First-principles data

Calculations on cubic Hg₂O₇Pt₂ (#227) with PBE yield a crystal density of 10.98 g/cm³, a mean nearest-neighbour (NN) spacing of 2.055 angstrom, a cell parameter a of 10.30 angstrom and an average Pt-site bond length (6 nearest neighbors) of 1.989 angstrom. Calculations on monoclinic AuBr₄Ga (#12) (pressurized to 3 GPa) with PBE+D3(BJ) yield a cell parameter a of 12.35 angstrom, a cell parameter along the b axis of 3.704 angstrom, a c of 7.008 angstrom, a crystal density of 6.519 g/cm³ and an average first-shell bond length around the Br site of 2.549 angstrom. Calculations on rhombohedral Ba₄O₁₂Re₂V (#166) with r2SCAN yield a maximum site-projected spin moment of 2.070 μ_B. With EAM (force field), we obtain for PtAgCu2 (P2/m) (-1% biaxial strain in the (001) plane) a volume of 13.5 Å³/atom.